First-principles data

2H-CSi in P63mc, oxygen on the carbon site (O_{C}), 1/18 substitution | HLE16 | median of the energy distribution of optical transitions: 7.021 eV
Zr4N5 in I4/m, (100) surface, 14.4 Å film | MS0 | average DOS within approximately ±0.2 eV of the Fermi level: 0.169 states/eV per atom
hexagonal CuHfSn in P63mc, zirconium on the hafnium site (Zr_{Hf}), 1/12 substitution | DFT-PBEsol | average DOS within approximately ±0.4 eV of the Fermi level: 0.367 states/eV per atom
monoclinic Ga2O7V2(110) in C2/m, film thickness 14.6 Å | DFT-PBEsol | largest atomic spin magnetic moment: 1.101 μ_B
BaAuAgGe2 in I-4m2 | DFT-r2SCAN | V/N: 22.8 Å3/atom
tetragonal Cu5Pd2Rh in I4/mmm, neutral rhodium-on-palladium antisite (Rh_{Pd}), 32-atom supercell | rev-vdW-DF2 | average DOS within approximately ±0.4 eV of the Fermi level: 0.960 states/eV per atom
TaFe2Pt in I-4m2, (100) surface, 3.7 Å film | DFT-r2SCAN | average DOS within approximately ±0.2 eV of the Fermi level: 0.876 states/eV per atom | spin polarization around the Fermi energy: -32.00 % | largest atomic spin magnetic moment: 2.945 μ_B
Cs2MgBr4 in I4/mmm, (100) surface, 8.0 Å film | DFT-PBEsol | E_vac − E_VBM: 5.35 eV